Calculated properties

According to r2SCAN with half a core hole, an O atom (neighbours In at 2.14 Å (which has 5 O), In at 2.15 Å (5 O), In at 2.26 Å (6 O), In at 2.40 Å (5 O); 2.37 Å from the defect) at an O vacancy (charge +2; the missing O was bonded to 4 In; nearest metals In at 2.1 Å, In at 2.2 Å, In at 2.5 Å, In at 2.6 Å and Zn at 3.4 Å) in amorphous oxide with a metal composition of In:Ga:Zn = 10:1:1 (remark: such values missed their lab check; a learned potential made the glass) has an O K-edge onset energy relative to that of the same atom in the defect-free cell of -0.48 eV and an O K-edge XAS spectral centroid relative to that of the same atom in the absence of the defect of -0.20 eV. At the CCSD(T)//ωB97X-D3(BJ) level, dissociative electron capture by gaseous SiF3(OAc) to give SiF2(OAc)⁻ and atomic fluorine (remark: not checked against measurements) shows a 0 K thermochemical limit for the reaction of 4.58 eV. According to r2SCAN ΔSCF on r2SCAN+rVV10 geometries, an O atom (in C12H10Co2O6; bonded to C, and to Hf of the surface; O-C 1.17 Å, O-surface Hf 2.55 Å; one of 2 alike) of reacted dicobalt hexacarbonyl tert-butylacetylene (rearranged) on bare (-111) surface of monoclinic HfO2 (surface concentration Γ = 0.76 nm⁻²) (remark: not checked against measurements; other products may be lower; less sure, as electrons probably drifted into a level that the hole pulls down) has a core-level O 1s binding-energy shift (relative to O bonded to C in gaseous CCTBA) of -0.61 eV and a final-state (screening) part of the O 1s shift (relative to O bonded to C in gaseous CCTBA) of -1.27 eV. At the TASK level, a near-interface O interstitial at Al2SiO5 on GaN(0001) (1.3 Å into the GaN from interface 2, the N face, (000-1), of GaN against Al2SiO5, bonded to 4 Ga at charge +2, bonded to 3 Ga at charge -2) (remark: one site in one model; includes a wider rearrangement of the stack; the same calculation in HSE06 missed its lab check) shows a thermodynamic charge transition level ε(0/-2) referenced to the GaN valence band maximum of 2.13 eV. At the r²SCAN level, an O atom (bonded to 2 In and 2 Ga; to 1 In and 2 Ga without the defect; 3.30 Å from the defect) at an O vacancy (charge 0; the missing O was bonded to 1 In and 2 Ga; nearest metals Ga at 1.8 Å, In at 1.8 Å, Ga at 2.6 Å, Ga at 3.3 Å and Ga at 3.3 Å) in amorphous oxide with a metal composition of In:Ga:Zn = 1:4:1 (remark: not checked against measurements; a learned potential made the glass; with the core hole its sign may differ) shows an O 1s BE shift (initial state only) vs. mean O BE of the defect-free film of -0.26 eV and an initial-state oxygen 1s core-electron binding energy minus that of the same atom without the defect of 0.06 eV. At the RPBE//rev-vdW-DF2 level, Cl atom on the mixed Ni/Si-terminated NiSi(111) surface bearing 2.6 PF3/nm² (A = 1.16 nm²) (remark: the same calculation in rev-vdW-DF2 missed its lab check on clean surfaces) shows an energy of adsorption (negative = exothermic) of -3.38 eV and an adsorption energy difference from the bare surface (positive if weaker) of 0.07 eV. According to LAK on r2SCAN geometries, an O atom (bonded to 4 In; 3.38 Å from the defect) at interstitial H (charge +1; as a hydroxyl; nearest metals Ga at 2.5 Å, In at 2.5 Å, In at 2.6 Å, In at 2.6 Å and In at 3.1 Å) in a-In-Ga-O (cation ratio In:Ga = 3:1) (remark: such values missed their lab check; a learned potential made the glass) has a ¹⁷O NMR quadrupolar coupling parameter C_Q of 2.35 MHz. At the r²SCAN level, a Ga atom (bonded to 4 O; 2.35 Å from the defect) at interstitial H (charge -1; as a hydroxyl; nearest metals Ga at 2.3 Å, Zn at 2.6 Å, In at 2.7 Å, Ga at 2.7 Å and Ga at 3.0 Å) in amorphous oxide with a metal composition of In:Ga:Zn = 3:2:1 (remark: not checked against measurements; a learned potential made the glass; it may ionize in a larger cell; metals trap two of the electrons, and in HSE06 such forms are almost never as stable as charge +1; without the cell's charged background, about 0.2 eV higher per unit of positive charge; with the core hole its sign may differ) shows a Ga 1s BE shift (initial state only) vs. mean Ga BE of the defect-free film of 0.31 eV and an initial-state gallium 1s core-electron binding energy minus that of the same atom without the defect of 0.02 eV. At the LAK on r2SCAN geometries level, an O atom (bonded to 3 In at 2.07 to 2.12 Å) in amorphous In-Ga-Zn oxide (In:Ga:Zn = 1:2:1) (defect-free, quenched sample 6) (remark: such values missed their lab check; a learned potential made the glass) shows a ¹⁷O NMR quadrupolar coupling parameter C_Q of 4.44 MHz. According to r²SCAN, a Zn atom (bonded to 4 O; 3.96 Å from the defect) at an O vacancy with one H 2.2 Å away (charge -1; as H on metal; the missing O was bonded to 1 In and 2 Ga; the metals nearest to the vacant site are Ga at 1.0 Å, Ga at 1.8 Å, In at 2.7 Å, In at 3.0 Å and Zn at 3.4 Å) in amorphous oxide with a metal composition of In:Ga:Zn = 2:1:1 (remark: not checked against measurements; a learned potential made the glass; metals trap two of the electrons, and in HSE06 such forms are almost never as stable as charge +1; without the cell's charged background, about 0.2 eV higher per unit of positive charge; with the core hole its sign may differ) has a Zn 1s BE shift (initial state only) vs. mean Zn BE of the defect-free film of 0.25 eV and an initial-state zinc 1s core-electron binding energy minus that of the same atom without the defect of -0.24 eV. At the LAK on r2SCAN geometries level, an In atom (bonded to 6 O; 3.36 Å from the defect) at an O vacancy holding two H (charge 0; as two H on metals; the missing O was bonded to 3 In and 1 Zn; nearest metals In at 2.2 Å, Zn at 2.2 Å, In at 2.3 Å, In at 2.5 Å and Ga at 3.2 Å) in amorphous oxide with a metal composition of In:Ga:Zn = 4:1:1 (remark: such values missed their lab check, which had only other elements; a learned potential made the glass) shows a nuclear quadrupole interaction constant C_Q(¹¹⁵In) of 234 MHz. At the DD-RSH-CAM level, As on Te's site in zinc-blende CdTe (space group F-43m) (remark: a lower state may be missing; a further charge may be stable; this method missed its lab check) shows a lowest stable charge state q of -1 e. At the DD-r2SCAN + one-dimensional multiphonon theory with HSE06 coupling level, an oxygen vacancy paired with substitutional carbon on the oxygen site in alpha-quartz SiO2 (net magnetization 1 μB (q = -1), 0 μB (q = -2)) (remark: the repulsion is overstated; such values missed their lab check badly, and real capture can be far faster) shows an electron capture cross section by direct multiphonon emission at 300 K for the defect in charge state -1 of 3e-19 cm². At the PBEsol (partly with r2SCAN force constants) + T-matrix and Boltzmann transport level, La on Ga's site in α-Ga2O3 (space group R-3c) (neutral, La relaxed off the site, averaged over directions) (remark: the same calculation in r2SCAN missed its lab check; the change in the bonds probably reaches beyond the atoms calculated) shows a n_defect for a 10% reduction in κ_L at 300 K of 4.4e+19 cm⁻³ and a n_defect for a 50% reduction in κ_L at 300 K of 9.9e+20 cm⁻³. At the r2SCAN+rVV10 on rescaled rev-vdW-DF2 geometries level, migration of the O atom from a deeper site toward the Si-terminated (111) surface of CoSi2 (weakest-bound O_ads of 5 per cell (10.1 atoms nm⁻²), starting 2.58–5.16 Å below the surface and ending in the first 2.58 Å below it, both at minimum-energy sites, coadsorbates staying on the surface) (remark: not checked against measurements; the thin clean slab is slightly more stable with its upper planes slid; the layer reconstructs the surface, and other reconstructions may be lower; metastable, as a structure with a displaced host atom lies lower; the saddle leads to a state with a displaced host atom; not the effective barrier, as the route passes a lower minimum that would trap the atom) shows a saddle-point energy relative to the initial site, ZPE not included of 0.46 eV. According to PBE0-D3(BJ) on r2SCAN+rVV10 geometries, the reaction B-N + CH3OH → B-OCH3 + H-N of one molecule with one B-N bond in amorphous SiBCN network in which 8% of the atoms are hydrogen (simulation cell Si28B24N54C8H10) (for the bond with the lowest-energy transition state found) (remark: barely checked against measurements; the glass is a bond-switching model; this glass's gap and easiest reactions may be those of defects; probably about 0.2 eV too low, to judge by coupled cluster on molecules; the molecule may have easier ways to react; the attacked bond doesn't fully break) has an activation energy relative to the molecule's lowest-energy state next to the bond of 0.01 eV.